CrLaSe$_{3}$ (#62) | DFT-r2SCAN | bulk modulus B$_{0}$: 75 GPa
CGd$_{2}$N$_{2}$O$_{2}$ (#164) | DFT-r2SCAN | bulk modulus B$_{0}$: 124 GPa
CrO$_{8}$S$_{2}$Sn (#12) | r²SCAN+U | bulk modulus B$_{0}$: 60 GPa
perovskite-type BHoRh$_{3}$ | DFT-r2SCAN | bulk modulus B$_{0}$: 199 GPa
Ca3PtZn3 (C2/m) | DFT-r2SCAN | bulk modulus B$_{0}$: 44 GPa
AuCaSbSr (#216) | r²SCAN+rVV10 | bulk modulus B$_{0}$: 47 GPa
ferroelectric KDP (H$_{2}$KO$_{4}$P) | DFT-r2SCAN | bulk modulus B$_{0}$: 29 GPa [observed: H2KO4P (tetragonal, I-42d): bulk modulus 26.7 GPa (single crystal, 293 K, Reuss value from single-crystal elastic constants)]
aramayoite (Ag$_{3}$BiS$_{6}$Sb$_{2}$) | DFT-r2SCAN | bulk modulus B$_{0}$: 39 GPa
LaMoN$_{2}$O (#14) | DFT-r2SCAN | bulk modulus B$_{0}$: 205 GPa
CaIn$_{2}$N$_{2}$ (#166) | DFT-r2SCAN | bulk modulus B$_{0}$: 104 GPa
Sc3AuAl2 (P4/mmm) | DFT-r2SCAN | bulk modulus B$_{0}$: 91 GPa
KCO2N5 (P21/c) | DFT-r2SCAN | bulk modulus B$_{0}$: 15 GPa